Computed values

Calculations on the gas-phase dissociative electron attachment e⁻ + BMe2(StBu) → BMe(StBu)⁻ + CH3 with r2SCAN-D4//ωB97X-D3(BJ) (remark: not checked against measurements) yield a thermochemical threshold at 0 K of 3.51 eV. With B2GP-PLYP-D3(BJ)//ωB97X-D3(BJ), we obtain for the gas-phase DEA reaction CF3I + e⁻ → CF2I⁻ + F (remark: not checked against measurements) a thermochemical threshold at 0 K of 2.64 eV. With PBE0-D3(BJ)//ωB97X-D3(BJ), we obtain for the gas-phase dissociative electron attachment e⁻ + AsH(tBu) → AsH⁻ + tBu (remark: not checked against measurements) a thermochemical threshold at 0 K of 1.12 eV. With PBE0-D3(BJ)//ωB97X-D3(BJ), we obtain for the gas-phase dissociative electron attachment e⁻ + GeMe3(NHMe) → GeMe3 + NHMe⁻ (remark: not checked against measurements) a thermochemical threshold at 0 K of 3.07 eV. Calculations on the gas-phase dissociative ionization e⁻ + NiHBr → NiBr + H⁺ + 2 e⁻ with CCSD(T)//ωB97X-D3(BJ) (remark: not checked against measurements) yield a thermochemical threshold at 0 K of 15.91 eV. With PBE0-D3(BJ)//ωB97X-D3(BJ), we obtain for dissociative electron attachment to gas-phase SnH3(SiH3) producing SnH3⁻ and SiH3 (remark: not checked against measurements) a thermochemical threshold at 0 K of 0.95 eV. With CCSD(T)//ωB97X-D3(BJ), we obtain for the gas-phase dissociative ionization e⁻ + c-C4F6 → C4F5⁺ (SMILES F[C]1C(F)=C(F)C1(F)F) + F + 2 e⁻ (parent molecule: hexafluorocyclobutene) a thermochemical threshold at 0 K of 13.11 eV. With PBE0-D3(BJ)//ωB97X-D3(BJ), we obtain for the gas-phase dissociative ionization e⁻ + BH(NMe3) → BH + NMe3⁺ + 2 e⁻ (remark: not checked against measurements; a ground state's spin is unsure) a thermochemical threshold at 0 K of 8.76 eV. With CCSD(T)//ωB97X-D3(BJ), we obtain for the electron-induced loss of a singly charged chlorine cation from gas-phase Si2HCl5 leaving neutral SiCl3SiHCl and 2 free electrons (parent molecule: pentachlorodisilane) (remark: not checked against measurements) a thermochemical threshold at 0 K of 17.49 eV. Calculations on the gas-phase dissociative ionization e⁻ + ZnMe(NEt2) → ZnMe⁺ + NEt2 + 2 e⁻ with B2GP-PLYP-D3(BJ)//ωB97X-D3(BJ) (remark: not checked against measurements) yield a thermochemical threshold at 0 K of 10.33 eV. With CCSD(T)//ωB97X-D3(BJ), we obtain for the fragmentation of gaseous CH3CF3 into CF3 and CH3⁻ upon electron capture (parent molecule: 1,1,1-trifluoroethane) (remark: not checked against measurements) a thermochemical threshold at 0 K of 4.32 eV. With PBE0-D3(BJ)//ωB97X-D3(BJ), we obtain for dissociative electron attachment to gas-phase ZrCl3(O2CH) producing ZrCl3⁻ and O2CH (remark: not checked against measurements; a ground state's spin is unsure) a thermochemical threshold at 0 K of 3.78 eV. Calculations on Si⁻ formation from gaseous Si(OH) by electron attachment with loss of neutral OH with ωB97M-V//ωB97X-D3(BJ) (remark: not checked against measurements) yield a thermochemical threshold at 0 K of 3.82 eV. With r2SCAN-D4//ωB97X-D3(BJ), we obtain for electron-attachment-induced dissociation of gaseous BiBr into Br⁻ and a neutral bismuth atom (remark: not checked against measurements) a thermochemical threshold at 0 K of -0.58 eV. With B2GP-PLYP-D3(BJ)//ωB97X-D3(BJ), we obtain for the gas-phase EI fragmentation pathway Fe(OH)2 + e⁻ → [Fe(OH)]⁺ + OH + 2e⁻ (remark: not checked against measurements) a thermochemical threshold at 0 K of 12.16 eV. With B2GP-PLYP-D3(BJ)//ωB97X-D3(BJ), we obtain for the gas-phase dissociative ionization e⁻ + TiCl3(NMe2) → TiCl3 + NMe2⁺ + 2 e⁻ (remark: not checked against measurements; a ground state's spin is unsure; the ion is taken intact, though it has a lower isomer) a thermochemical threshold at 0 K of 12.20 eV.